With r2SCAN+rVV10, we obtain for the 197Au Mössbauer parameters of AuFrCl₄ in C2/c a quadrupole splitting (Au) of 0.45 mm/s, a field gradient Vzz (Au) of 3.80 ×10²¹ V/m² and a field gradient's asymmetry (Au) of 0.87.

With r2SCAN+rVV10, we obtain for Cs6Cl5 in C2/m a hole mass (normal to the bc plane) of 2.1 m_e, a hole mass (along c) of 3.6 m_e and a hole mass (along b) of 4.4 m_e.

Calculations on GaSb(100) on top of ZnSnAs₂(100), lattice match 3 with r2SCAN+rVV10 with HSE06 band edges (remark: not checked against measurements) yield a valence offset (film less substrate) of 0.43 eV and a conduction offset (film less substrate) of 0.40 eV.

Calculations on RhLaSr₂Ba in P4/mmm with r²SCAN yield a lowest plasmon of 4.56 eV and a width of clear window above plasmon of 0.00 eV.